r2SCAN run on LaAuS2 (space group C2/m), (010)-oriented surface, thickness t = 9.2 Å finished: surface energy = 0.52 J/m2